DFT results

We ran r2SCAN on Zr3AgO (Cmcm) and found that its Drude plasma energy ħΩ_p is 2.70 eV, its RMS Fermi velocity is 3.03 ×10⁵ m/s, its bulk resistivity × electron mean free path is 22.4 ×10⁻¹⁶ Ω m², its lowest Drude plasma frequency is 1.83 eV, its largest principal plasma frequency is 3.84 eV and its resistivity × MFP along the best axis is 12.1 ×10⁻¹⁶ Ω m².
We ran r2SCAN on TiVC2 (No. 166) and found that its K0 is 293 GPa.
We ran r2SCAN+rVV10 on K2CdZr3S8 (R3m) and found that its ΔHf is -1.6 eV/atom.
We ran r2SCAN on RbF4 (P1) and found that its K/G is 2.67, its longitudinal speed of sound is 2.73 km/s, its shear-wave speed cs is 1.36 km/s, its average speed of sound is 1.53 km/s, its T_Debye is 174 K and its glass limit of κ_lat is 0.44 W m⁻¹ K⁻¹.
When CaMn4P12 (Im-3) is calculated with r2SCAN, the Drude plasma energy ħΩ_p is 1.84 eV, the RMS Fermi velocity is 2.63 ×10⁵ m/s, the bulk resistivity × electron mean free path is 41.2 ×10⁻¹⁶ Ω m² and the spin polarization P of the electric current is -67 %.
We ran r2SCAN on V6CrNi (Cmmm) and found that its reflectivity (450 nm) is 54 %, its reflectivity (550 nm) is 60 %, its reflectivity (633 nm) is 63 % and its reflectivity (650 nm) is 64 %.
We ran r2SCAN on Zr6Fe2In (No. 71) and found that its density of states at the Fermi energy is 0.88 per eV per atom.
When In7Sn2Bi3 (P2/m) is calculated with r2SCAN+rVV10, the unscreened Drude plasma energy is 6.02 eV, the minimum Drude plasma frequency over polarization directions is 5.55 eV, the lowest volume plasmon energy Ep is 11.90 eV, the −ε1/ε2 at 633 nm is 1.2, the solar absorptance αs (opaque) is 17 % and the luminous transmittance T_lum for a 10 nm thin film is 11 %.
We ran r2SCAN on SrRh2Cu3 (No. 63) and found that its (ρλ)_max (worst transport axis) is 84.3 ×10⁻¹⁶ Ω m².
We ran r2SCAN+rVV10 on BaSrRhZn (No. 160) and found that its K0 is 24 GPa.
We ran r2SCAN on Y2MgGa3 (Fmmm) and found that its Im ε_inter at ħω = 0.5 eV is 52, its Im ε_inter at ħω = 0.75 eV is 34, its Im ε_inter at ħω = 1 eV is 26, its Im ε_inter at ħω = 1.25 eV is 23, its Im ε_inter at ħω = 1.5 eV is 17 and its Im ε_inter at ħω = 2 eV is 22.
We ran r2SCAN+rVV10 on Sr2CaYTe4 (No. 10) and found that its Im ε_inter at ħω = 3 eV is 1.6 and its Im ε_inter at ħω = 5 eV is 8.2.
When SrPtAu11 (No. 12) is calculated with r2SCAN, the Pt 5d PDOS per atom integrated over occupied states is 9.2, the Pt 5d-band center vs. EF (occupied states) is -2.80 eV, the Au 5d PDOS per atom integrated over occupied states is 9.8 and the Au 5d-band center vs. EF (occupied states) is -4.20 eV.
We ran r2SCAN on Ca2PtGe3 (Fmmm) and found that its Im ε_inter at ħω = 0.5 eV is 35, its Im ε_inter at ħω = 0.75 eV is 29, its Im ε_inter at ħω = 1 eV is 19, its Im ε_inter at ħω = 1.25 eV is 11, its Im ε_inter at ħω = 1.5 eV is 8.9 and its Im ε_inter at ħω = 2 eV is 13.
We ran HSE06 on Mg2AlSi2 (No. 2) and found that its computed band-gap energy is 0.0 eV.
We ran r2SCAN + spin-orbit coupling on NH6AsO4 (I-42d) and found that its band gap Eg including spin-orbit coupling (r2SCAN) is 5.07 eV.
When Hf2MoIr (No. 123) is calculated with r2SCAN, the total DOS at the Fermi energy calculated with SOC is 0.72 per eV per atom.
We ran HSE06 on LuCuW2O8 (No. 13) and found that its computed band-gap energy is 2.1 eV.
When SnSiO3 (No. 148) is calculated with r2SCAN+rVV10, the mn* parallel to the (001) plane is 0.64 mₑ and the c-axis electron effective mass is 4.4 mₑ.
We ran r2SCAN on BaSr3Ag4 (No. 229) and found that its EFG Vzz (Ba) is 0.00 ×10²¹ V/m², its EFG Vzz (Sr) is 1.60 ×10²¹ V/m², its asymmetry parameter of the electric field gradient at Sr is 0.00, its Sr quadrupolar coupling magnitude is 11.8 MHz, its max. NQR freq. (Sr) is 1.97 MHz and its EFG Vzz (Ag) is 3.50 ×10²¹ V/m².
We ran r2SCAN on Ca2TiPt4Ge3 (No. 115) and found that its average volume of calcium atoms by Bader partitioning is 13.2 Å^3, its average volume of titanium atoms by Bader partitioning is 10.9 Å^3, its average volume of platinum atoms by Bader partitioning is 24.4 Å^3 and its average volume of germanium atoms by Bader partitioning is 16.9 Å^3.
We ran r2SCAN on NdRh3C (No. 221) and found that its perceptual lightness L* is 78, its redness (a*) is -6, its colour coordinate b* is 2 and its chroma (C*ab) is 6.
We ran r2SCAN on Mg2Pd8Zn (No. 123) and found that its average interband dielectric loss factor ε″ over the 800–2500 nm band is 48.
We ran r2SCAN on Na2MnSc2S6 (No. 12) and found that its magnetic moment is 0.3 μB per atom.